Simulation summary

| Formula | Symmetry | System | Theory | net magnetic moment of the simulation cell (spin only) [μB] | Maximum local spin moment [μB] |
|---|---|---|---|---|---|
| MgB₂TiO₆ | R3̄ | In replacing Mg (In_Mg), 1 in every 4 substituted | DFT (PBE) | 1 | 0.220 |